Relaxed structures from a DFT study of the aqueous cleavage of the Si-N bond of Si(NHSiH3)(NH2)2-NH2 (a cluster model of silicon nitride) by HF with H3PO4; 3 further explicit waters, its parts already together

They can include metastable forms and fragments. Learned potentials proposed many of the starting structures.

The reactants' complex (1 F, 20 H, 4 N, 7 O, 1 P and 2 Si atoms, singlet), relaxed in B3LYP-D4 in a continuum of water:
35
pbc="F F F"
N -1.492 -0.544 0.175
Si -0.251 -0.448 1.493
N 1.249 -0.658 0.522
N -0.424 1.07 2.187
Si 0.2 1.692 3.689
N -0.268 -1.719 2.581
F 1.282 -2.792 -0.974
O 1.474 1.346 -1.34
P 0.335 1.54 -2.302
O 0.365 3.011 -2.951
O -1.056 1.405 -1.728
O 0.511 0.596 -3.566
O -1.286 -3.007 -1.122
O 1.733 -1.67 -3.249
O -1.721 2.992 0.399
H -1.489 -1.484 -0.306
H -2.443 -0.404 0.539
H 1.28 -1.568 -0.049
H 2.085 -0.654 1.12
H -0.924 1.77 1.607
H 0.661 3.085 3.475
H -0.828 1.697 4.76
H 1.332 0.839 4.121
H -0.912 -1.753 3.369
H 0.144 -2.628 2.378
H -1.516 2.475 -0.42
H 1.375 0.125 -0.181
H 1.217 3.247 -3.355
H -1.349 0.185 -0.58
H -0.288 -3.03 -1.085
H -1.583 -3.753 -0.58
H 2.693 -1.564 -3.326
H 0.999 -0.281 -3.395
H 1.582 -2.114 -2.362
H -2.687 2.998 0.457

The products' complex (1 F, 20 H, 4 N, 7 O, 1 P and 2 Si atoms, singlet), relaxed in B3LYP-D4 in a continuum of water:
35
pbc="F F F"
N -0.335 0.479 1.574
Si 0.389 1.953 0.491
N -0.403 1.154 -0.96
N -0.503 3.102 1.391
Si -0.56 4.819 1.126
N 0.158 -4.662 -1.22
F 1.05 3.148 -0.52
O 2.416 -1.37 0.488
P 2.148 -1.662 -1.102
O 2.36 -3.17 -1.223
O 3.115 -0.817 -1.902
O 0.677 -1.274 -1.363
O 1.89 1.326 0.877
O -1.356 -2.392 -0.145
O -2.887 -0.089 -0.147
H -0.042 0.569 2.552
H -0.002 -0.439 1.26
H 0.087 0.233 -1.197
H -0.376 1.746 -1.796
H -1.072 2.779 2.172
H 0.762 5.472 1.294
H -1.076 5.169 -0.221
H -1.489 5.372 2.144
H -0.097 -4.961 -2.167
H -0.546 -1.95 -0.555
H -1.393 0.884 -0.79
H 2.639 1.808 0.496
H -1.36 0.433 1.572
H -0.583 -4.044 -0.839
H 2.304 -0.414 0.698
H 0.255 -5.491 -0.625
H -1.144 -2.488 0.796
H 1.076 -4.096 -1.237
H -2.455 -0.978 -0.179
H -3.648 -0.149 -0.743

An intermediate (1 F, 20 H, 4 N, 7 O, 1 P and 2 Si atoms, singlet), relaxed in B3LYP-D4 in a continuum of water:
35
pbc="F F F"
N 1.949 -1.256 0.855
Si 0.437 -0.427 0.95
N -0.45 -2.072 1.488
N -0.223 0.438 2.288
Si -0.186 2.089 2.816
N 1.348 1.189 0.252
F 0.617 2.415 -2.97
O -1.043 1.81 -1.373
P -1.571 0.387 -1.218
O -1.65 -0.32 -2.639
O -2.906 0.279 -0.555
O -0.474 -0.471 -0.468
O 2.309 -1.918 -2.001
O 0.784 -0.197 -3.712
O -3.287 -1.459 1.474
H 2.823 -0.736 0.908
H 2.132 -1.69 -1.061
H -0.295 -2.819 0.804
H -0.138 -2.436 2.395
H -0.804 -0.128 2.908
H -0.755 3.011 1.798
H 1.201 2.551 3.084
H -0.983 2.176 4.061
H 2.03 1.622 0.884
H 0.684 1.911 -0.053
H -1.48 -1.937 1.547
H -0.119 2.153 -2.269
H 2.064 -2.158 1.311
H 0.902 0.771 -3.591
H 1.779 -1.288 -2.53
H 1.87 0.937 -0.594
H 0.907 -0.364 -4.659
H -0.774 -0.333 -3.125
H -3.185 -0.798 0.741
H -3.515 -0.932 2.255

An intermediate (1 F, 20 H, 4 N, 7 O, 1 P and 2 Si atoms, singlet), relaxed in B3LYP-D4 in a continuum of water:
35
pbc="F F F"
N 0.338 0.001 1.979
Si 0.772 0.74 0.399
N 2.099 -0.596 -0.028
N -0.484 2.264 0.665
Si -2.256 1.92 0.516
N 1.244 1.611 -1.307
F 1.994 1.692 1.102
O -1.754 -2.245 -0.772
P -0.799 -1.202 -1.522
O 0.493 -1.874 -1.92
O -0.499 -0.102 -0.429
O -1.628 -0.591 -2.622
O -0.941 1.934 -3.23
O -0.535 -3.887 0.911
O 1.316 -2.489 2.291
H -0.655 -0.201 2.088
H 0.942 -1.54 2.252
H 2.294 -1.204 0.774
H 2.998 -0.204 -0.322
H -0.251 3.063 0.062
H -2.581 0.732 1.324
H -2.599 1.778 -0.906
H -2.943 3.105 1.082
H 1.748 2.489 -1.154
H 1.86 1.042 -1.897
H 1.744 -1.21 -0.79
H -0.289 2.615 1.611
H 0.627 0.549 2.79
H 0.426 1.824 -1.909
H -1.254 1.011 -3.027
H -1.669 2.511 -2.957
H -0.059 -4.567 0.409
H -1.273 -2.852 -0.131
H 0.165 -3.414 1.438
H 1.406 -2.701 3.232

An intermediate (1 F, 20 H, 4 N, 7 O, 1 P and 2 Si atoms, singlet), relaxed in B3LYP-D4 in a continuum of water:
35
pbc="F F F"
N -1.257 -0.846 1.974
Si -0.874 -1.133 0.04
N -2.258 0.215 -0.238
N -0.587 -1.398 -1.688
Si 0.463 -0.513 -2.709
N 0.459 -2.442 0.627
F -2.062 -2.343 0.122
O 2.393 -0.256 1.492
P 1.37 0.765 1.067
O 2.109 1.852 0.163
O 0.608 1.434 2.193
O 0.331 0.123 0.071
O 3.787 -1.636 -0.396
O 0.254 3.445 -0.909
O -1.469 2.729 1.11
H -2.263 -0.771 2.15
H -0.934 -1.607 2.579
H -2.292 0.456 -1.232
H -2.099 1.101 0.272
H -1.156 -2.111 -2.138
H 0.17 0.948 -2.769
H 1.907 -0.632 -2.364
H 0.307 -1.047 -4.091
H 0.093 -3.183 1.232
H 1.251 -1.997 1.113
H 0.85 -2.903 -0.199
H -3.195 -0.118 0.009
H 1.468 2.497 -0.263
H -0.818 0.017 2.331
H 3.294 -1.472 -1.215
H 3.287 -1.12 0.286
H -0.46 3.283 -0.244
H -0.043 2.985 -1.711
H -1.902 3.365 1.698
H -0.731 2.313 1.635

An intermediate (1 F, 20 H, 4 N, 7 O, 1 P and 2 Si atoms, singlet), relaxed in B3LYP-D4 in a continuum of water:
35
pbc="F F F"
N -2.015 -0.481 0.79
Si -0.441 0.436 0.789
N -1.232 1.7 -0.5
N 0.431 -0.717 1.934
Si -0.003 -0.891 3.608
N 1.173 1.575 0.646
F -0.948 1.511 2.034
O 1.913 -1.982 -1.69
P 0.559 -1.842 -1.076
O 0.383 -2.71 0.234
O -0.521 -2.345 -2.103
O 0.214 -0.392 -0.671
O 1.129 2.281 -2.221
O -2.849 -1.461 -1.52
O 2.856 0.264 -2.905
H -2.769 0.068 1.206
H -1.981 -1.341 1.338
H -0.578 1.96 -1.252
H -1.549 2.566 -0.056
H 1.451 -0.666 1.857
H 0.734 -2.053 4.175
H -1.457 -1.151 3.724
H 0.329 0.289 4.451
H 1.144 2.347 1.318
H 1.292 1.983 -0.295
H 2.036 1.059 0.834
H -2.05 1.286 -0.956
H 0.367 -2.07 1.057
H -1.481 -2.022 -1.911
H 1.463 3.105 -2.603
H 1.766 1.576 -2.503
H -3.09 -0.731 -2.11
H -2.566 -1.019 -0.621
H 2.547 -0.563 -2.455
H 3.741 0.43 -2.547

An intermediate (1 F, 20 H, 4 N, 7 O, 1 P and 2 Si atoms, singlet), relaxed in B3LYP-D4 in a continuum of water:
35
pbc="F F F"
N -1.266 -0.79 -1.622
Si -1.094 0.923 -0.682
N -1.463 0.119 0.815
N -2.156 1.705 -1.776
Si -2.6 3.384 -1.782
N 0.702 0.906 -1.171
F -0.776 2.389 0.157
O 0.531 -0.881 2.387
P 2.058 -0.731 1.941
O 2.691 0.475 2.568
O 2.728 -2.024 2.588
O 2.123 -0.806 0.425
O 1.375 2.858 2.001
O 1.535 -4.196 1.608
O 0.667 -2.781 -0.624
H -1.071 -0.72 -2.627
H -2.221 -1.158 -1.549
H -1.816 0.731 1.551
H -2.038 -0.723 0.784
H -2.607 1.145 -2.498
H -3.27 3.807 -0.527
H -3.553 3.565 -2.906
H -1.437 4.28 -2.004
H 0.875 0.593 -2.133
H 1.274 0.272 -0.544
H 1.177 -3.825 0.765
H -0.148 -0.497 1.742
H -0.638 -1.533 -1.255
H 2.334 -2.882 2.245
H 1.825 2 2.187
H 0.642 2.638 1.4
H 1.116 1.84 -1.09
H 2.137 -4.907 1.339
H 1.102 -3.126 -1.419
H 1.261 -2.049 -0.294

An intermediate (1 F, 20 H, 4 N, 7 O, 1 P and 2 Si atoms, singlet), relaxed in B3LYP-D4 in a continuum of water:
35
pbc="F F F"
N -1.773 -0.887 -1.15
Si -0.92 0.874 -0.952
N -1.28 0.739 0.868
N -2.13 1.625 -1.906
Si -2.265 3.316 -2.279
N 0.6 0.186 -1.439
F -0.163 2.382 -0.629
O 0.511 -0.983 2.027
P 1.987 -0.627 1.988
O 2.392 0.636 2.686
O 2.855 -1.814 2.598
O 2.441 -0.6 0.453
O 1.817 2.977 1.331
O 1.937 -4.201 1.845
O -0.057 -2.936 0.263
H -1.788 -1.179 -2.134
H -2.751 -0.904 -0.839
H -1.181 1.646 1.336
H -2.223 0.4 1.087
H -2.846 1.041 -2.335
H -2.462 4.153 -1.069
H -3.46 3.461 -3.149
H -1.086 3.841 -3.012
H 0.594 -0.655 -2.015
H 1.715 -0.315 -0.187
H 1.2 -3.939 1.248
H -0.603 0.082 1.35
H -1.287 -1.643 -0.637
H 2.555 -2.728 2.309
H 2.01 2.133 1.805
H 1.16 2.738 0.654
H 1.256 0.855 -1.842
H 2.555 -4.694 1.283
H 0.563 -2.779 -0.466
H 0.128 -2.202 0.909

An intermediate (1 F, 20 H, 4 N, 7 O, 1 P and 2 Si atoms, singlet), relaxed in B3LYP-D4 in a continuum of water:
35
pbc="F F F"
N -1.528 1.462 -1.076
Si -1.238 0.602 0.446
N -2.386 0.338 1.68
N 0.446 0.081 0.676
Si 1.151 -0.255 2.242
N -0.783 2.365 1.268
F -1.649 -0.9 -0.347
O 0.479 1.94 -2.652
P 1.949 1.591 -2.251
O 2.061 1.753 -0.681
O 2.177 0.066 -2.583
O 2.956 2.436 -2.933
O -1.066 -3.283 0.929
O 0.284 -1.679 -2.352
O 1.277 -3.425 -0.501
H -1.903 2.409 -0.991
H -2.147 0.95 -1.706
H -2.994 -0.476 1.679
H -2.632 1.005 2.404
H 0.643 -0.72 0.067
H 0.517 -1.414 2.922
H 0.995 0.941 3.103
H 2.591 -0.55 2.051
H -0.024 2.837 0.766
H -0.481 2.299 2.245
H -1.361 -2.438 0.533
H -0.308 1.71 -1.971
H 1.459 1.133 -0.133
H -1.581 3.01 1.263
H 0.498 -3.417 0.109
H -0.947 -3.085 1.871
H -0.512 -1.363 -1.888
H 1.387 -0.571 -2.467
H 0.675 -2.342 -1.725
H 1.996 -3.009 0

An intermediate (1 F, 20 H, 4 N, 7 O, 1 P and 2 Si atoms, singlet), relaxed in B3LYP-D4 in a continuum of water:
35
pbc="F F F"
N -0.939 -0.675 -1.892
Si -1.049 0.864 -0.699
N -1.462 -0.288 0.666
N -2.182 1.639 -1.704
Si -2.924 3.195 -1.441
N 0.759 1.065 -0.901
F -1.068 2.114 0.436
O 0.536 -0.468 2.332
P 1.997 -0.623 1.9
O 2.888 0.522 2.342
O 2.583 -1.941 2.64
O 2.085 -0.884 0.381
O 2.238 2.757 0.923
O 0.969 -4.009 1.879
O 0.595 -2.79 -0.607
H -0.542 -0.439 -2.809
H -1.87 -1.066 -2.084
H -2.206 0.107 1.252
H -1.765 -1.231 0.401
H -2.475 1.173 -2.561
H -3.731 3.229 -0.197
H -3.819 3.428 -2.6
H -1.924 4.289 -1.379
H 1.056 1.151 -1.88
H 1.305 0.24 -0.484
H 0.774 -3.701 0.962
H -0.603 -0.404 1.347
H -0.372 -1.465 -1.515
H 2.042 -2.747 2.424
H 2.488 1.972 1.482
H 1.731 3.333 1.514
H 1.14 1.882 -0.382
H 1.417 -4.862 1.77
H 1.107 -3.282 -1.267
H 1.22 -2.085 -0.249
